Calculated properties

TiCu2Al (Fm-3m, #225), point defect Ca_Ti, 1 out of 8 by r2SCAN meta-GGA → substitution energy 0.80 eV
γ2-Mn5Al8 (R3m), Pd substituting for Mn (next to 6 Al and 6 Mn), 1 in 10 by DFT (PBEsol) (remark: doubtful) → substitution energy -0.39 eV
Sc6Se2S3 (C2/m, #12), point defect Cl_S (site 2 of 2), 1 out of 9 by r2SCAN meta-GGA → substitution energy 1.86 eV
Hg2ZnS2Se (Cm), P substituting for S (site 4 of 4), 1 in 12 by DFT-LDA (remark: doubtful: it includes the strain energy of another functional's geometry) → substitution energy 1.78 eV
Zn2SnSe4 (I-4, #82), point defect In_Sn, 1 out of 5 by r²SCAN+rVV10 → substitution energy 0.35 eV
Hg3Se2Te (Pmm2, #25), point defect Sb_Te, 1 out of 4 by r2SCAN meta-GGA → substitution energy 1.00 eV
Hf2Ta2WC5 (R-3m, #166), point defect Cr_W, 1 out of 4 by DFT (PBEsol) (remark: doubtful) → substitution energy 0.20 eV
W2S3Se (P1, #1), point defect Cl_S (site 2 of 3), 1 out of 18 by rVV10 → substitution energy 1.45 eV
InAl2As3 (Pmn2_1, #31), point defect Pb_In, 1 out of 4 by r2SCAN meta-GGA (remark: doubtful) → substitution energy 1.47 eV
SnSi6Ge7 (Cm, #8), point defect Bi_Ge (site 7 of 7), 1 out of 21 by HSE06 hybrid DFT (remark: doubtful) → substitution energy 1.81 eV
Sn2Ge7Si7 (Pm, #6), point defect As_Sn (next to 3 Ge and 1 Si), 1 out of 4 by DFT (PBEsol) → substitution energy 0.07 eV
scheelite-type BaMoO4 (I41/a), Cd substituting for Mo, 1 in 4 by SCAN (remark: doubtful: it includes the strain energy of another functional's geometry) → substitution energy 12.02 eV
Cs2PtH4 (P4_2/mnm, #136), point defect Ag_Pt, 1 out of 4 by PET-OMat-S+D3(BJ) (machine-learned potential) → substitution energy 2.70 eV
α-Cr, point defect Pb_Cr, 1 out of 32 by r2SCAN meta-GGA (remark: doubtful: two programs disagree under PBEsol) → substitution energy 3.28 eV
Cu2ZnSnO4 (Pmm2, #25), point defect Al_Zn, 1 out of 4 by rVV10 (remark: doubtful: the cells may be in different spin or electronic states, so their differences needn't come from the stated change) → substitution energy -3.02 eV
Mg5Sc6Al (Cmmm), Ag substituting for Mg (next to 6 Mg and 8 Sc), 1 in 15 by HSE06 hybrid DFT → substitution energy -0.37 eV
SnSi3CGe3 (Pmm2, #25), point defect P_C, 1 out of 4 by PET-MAD-S 1.6 (machine-learned potential) → substitution energy -1.76 eV
TiVS3 (P2_1/m, #11), point defect P_S (4-fold site), 1 out of 18 by PET-OMat-S (machine-learned potential) → substitution energy 1.25 eV
NbRu2Al (Fm-3m), Ti substituting for Al, 1 in 8 by PET-OMat-S (machine-learned potential) → substitution energy 0.51 eV
Hf3Cu2Al7 (C2/m, #12), point defect Pd_Cu, 1 out of 6 by HSE06 hybrid DFT → substitution energy -1.97 eV
NaLa2TaO6 (R3, #146), point defect S_O (site 1 of 2), 1 out of 24 by DFT (PBEsol) → substitution energy 3.34 eV
Hg2SSe (I-42d, #122), point defect As_Se, 1 out of 10 by PBEsol+D3 (remark: doubtful: it includes the strain energy of another functional's geometry) → substitution energy 1.12 eV
Ta3Al2C (P4_132, #213), point defect Si_C, 1 out of 4 by DFT-LDA → substitution energy 2.77 eV
V3Mo3B4 (C2), Mn substituting for V (12-fold site), 1 in 9 by DFT (PBEsol) → substitution energy 0.55 eV